Calculations on Al6PAs2Sb3 [#156] (+0.75% biaxial strain in the (0001) plane) with PET-OMat-S (machine-learned potential) yield an energy relative to the unstrained cell of 1.111 meV/atom and a mean in-plane stress, positive in tension of 0.895 GPa.
With PBE+D3(BJ), we obtain for S [Pbam] (+2% uniaxial strain along [001]) (remark: doubtful) an energy relative to the unstrained cell of 5.467 meV/atom.
Calculations on AlB2-type ScB2 (-1.5% uniaxial strain along [1-100], other dimensions held) with MACE-MPA-0 (machine-learned potential) yield an energy relative to the unstrained cell of 3.478 meV/atom and a uniaxial stress, positive in tension of -7.496 GPa.
With rev-vdW-DF2, we obtain for CdPbSSe [R3m] (+1% biaxial strain in the (10-10) plane) an energy relative to the unstrained cell of 1.327 meV/atom and a mean in-plane stress, positive in tension of 0.834 GPa.
With Stillinger-Weber (force field), we obtain for a sheet of WMoSeS2Te (-0.8% uniaxial strain along a shortest lattice vector) an energy relative to the unstrained cell of 0.593 meV/atom and a uniaxial stress, positive in tension of -0.764 N/m.
With r²SCAN, we obtain for β-SiC (+2% biaxial strain in the (111) plane) an energy relative to the unstrained cell of 14.56 meV/atom and a mean in-plane stress, positive in tension of 11.34 GPa.
Calculations on InSc2GaN4 [I-4m2] (+4.5% shear strain between [100] and [001]) with PET-OMat-S (machine-learned potential) yield an energy relative to the unstrained cell of 8.954 meV/atom and a shear stress of 5.991 GPa.
Calculations on 2H-CuAlO2 [#194] (-1.2% biaxial strain in the (0001) plane) with PET-MAD-S 1.6 (machine-learned potential) yield an energy relative to the unstrained cell of 3.343 meV/atom and a mean in-plane stress, positive in tension of -4.592 GPa.
With PET-OMAD-S (machine-learned potential), we obtain for AlN [F-43m] (-1% biaxial strain in the (111) plane) an energy relative to the unstrained cell of 3.008 meV/atom and a mean in-plane stress, positive in tension of -4.738 GPa.
With GGA-PBEsol, we obtain for SiO2 [#181] (-3.6% biaxial strain in the (11-20) plane) an energy relative to the unstrained cell of 22.62 meV/atom and a mean in-plane stress, positive in tension of -7.200 GPa.
Calculations on AcN [P63mc] (+0.75% biaxial strain in the (0001) plane) with TPSS yield an energy relative to the unstrained cell of 0.588 meV/atom and a mean in-plane stress, positive in tension of 0.474 GPa.
Calculations on NbMoSn2S8 (niobium molybdenum tin sulfide) [#25] (+1.5% biaxial strain in the (010) plane) with DFT-LDA (remark: doubtful: it includes the strain energy of another functional's geometry) yield an energy relative to the unstrained cell of 5.245 meV/atom.
With RPBE, we obtain for Pb2BiNbO6 (lead bismuth niobium oxide) [#38] (-2% biaxial strain in the (010) plane) (remark: doubtful: it relaxed to a cell whose proportions differ from the given one's by over 8%) an energy relative to the unstrained cell of 3.459 meV/atom and a mean in-plane stress, positive in tension of -1.454 GPa.
Calculations on PtNi2TeO6 [#146] (-2.4% uniaxial strain along [11-20], other dimensions held) with MACE-MPA-0 (machine-learned potential) yield an energy relative to the unstrained cell of 5.144 meV/atom and a uniaxial stress, positive in tension of -5.923 GPa.
With GGA-PBEsol, we obtain for PbHg2ZnTe4 (lead mercury zinc telluride) [#25] (+1% biaxial strain in the (001) plane) an energy relative to the unstrained cell of 0.571 meV/atom and a mean in-plane stress, positive in tension of 0.272 GPa.
Calculations on Bi2Sb2Se3Te3 [Cm] (+3% biaxial strain in the (001) plane, other dimensions held) with PBE+D3(BJ) yield an energy relative to the unstrained cell of 12.71 meV/atom and a mean in-plane stress, positive in tension of 2.049 GPa.
With MACE-MPA-0 (machine-learned potential), we obtain for Ga3AlSb4 [Cm] (+2.4% biaxial strain in the (001) plane, other dimensions held) an energy relative to the unstrained cell of 11.89 meV/atom and a mean in-plane stress, positive in tension of 2.524 GPa.
With PET-OMat-S (machine-learned potential), we obtain for Al3P2As [P3m1] (+1.12% shear strain between [11-20] and [1-100]) an energy relative to the unstrained cell of 0.453 meV/atom and a shear stress of 0.565 GPa.
With MACE-MPA-0 (machine-learned potential), we obtain for RuCo2NiSi8 (ruthenium cobalt nickel silicide) [#160] (-2% uniaxial strain along [1-100]) an energy relative to the unstrained cell of 1.708 meV/atom and a uniaxial stress, positive in tension of -2.042 GPa.
With CHGNet 0.3.0 (machine-learned potential), we obtain for LaCu4Ni [Cmmm] (-3% biaxial strain in the (001) plane, other dimensions held) an energy relative to the unstrained cell of 19.73 meV/atom and a mean in-plane stress, positive in tension of -7.394 GPa.
Calculations on FeTaP2I2 [P-6m2] (-1.6% biaxial strain in the (0001) plane) with PBE+D3(BJ) (remark: doubtful) yield an energy relative to the unstrained cell of 5.721 meV/atom.
With PET-MAD-S 1.6 (machine-learned potential), we obtain for HfTa2NbC4 (hafnium tantalum niobium carbide) [#8] (-2.25% biaxial strain in the (001) plane) an energy relative to the unstrained cell of 19.58 meV/atom and a mean in-plane stress, positive in tension of -12.59 GPa.
With PET-OMAD-S (machine-learned potential), we obtain for chalcopyrite CuInSe2 [#122] (+1% biaxial strain in the (110) plane) an energy relative to the unstrained cell of 1.443 meV/atom and a mean in-plane stress, positive in tension of 0.956 GPa.
Calculations on MnCoFe2 intermetallic [#12] (+3.38% shear strain between [100] and [010]) with PET-OMat-S (machine-learned potential) yield an energy relative to the unstrained cell of 2.156 meV/atom and a shear stress of 1.837 GPa.
Calculations on a nanosheet of MoTe2 (molybdenum telluride) (+6% uniaxial strain along a shortest lattice vector) with GGA-PBE yield an energy relative to the unstrained cell of 25.91 meV/atom and a uniaxial stress, positive in tension of 3.624 N/m.
Calculations on a nanosheet of InS (indium sulfide) (-1.5% uniaxial strain in its plane, at right angles to a shortest lattice vector) with PET-OMAD-S (machine-learned potential) yield an energy relative to the unstrained cell of 1.183 meV/atom and a uniaxial stress, positive in tension of -0.776 N/m.
With PBE+D4, we obtain for ordered InSe0.5S0.5 [#164] (-4.5% biaxial strain in the (0001) plane) an energy relative to the unstrained cell of 32.05 meV/atom and a mean in-plane stress, positive in tension of -4.435 GPa.
With GGA-PBEsol, we obtain for InGaPAs [P3m1] (-3% uniaxial strain along [0001], other dimensions held) an energy relative to the unstrained cell of 10.39 meV/atom and a uniaxial stress, positive in tension of -4.617 GPa.
With Stillinger-Weber (force field), we obtain for ordered CdS0.5Te0.5 [#115] (+1.5% biaxial strain in the (110) plane) an energy relative to the unstrained cell of 3.395 meV/atom and a mean in-plane stress, positive in tension of 1.226 GPa.
Calculations on MgBrI [#156] (+1.6% uniaxial strain along [11-20]) with PBE+D3(BJ) yield an energy relative to the unstrained cell of 1.072 meV/atom and a uniaxial stress, positive in tension of 0.737 GPa.
With non-SCC DFTB (tight binding), we obtain for w-BN (+3% uniaxial strain along [11-20]) an energy relative to the unstrained cell of 10.97 meV/atom and a uniaxial stress, positive in tension of 17.55 GPa.
With PET-OMAD-S+D3(BJ) (machine-learned potential), we obtain for CdZn3O4 [P3m1] (+4.5% uniaxial strain along [0001]) an energy relative to the unstrained cell of 11.34 meV/atom and a uniaxial stress, positive in tension of 6.915 GPa.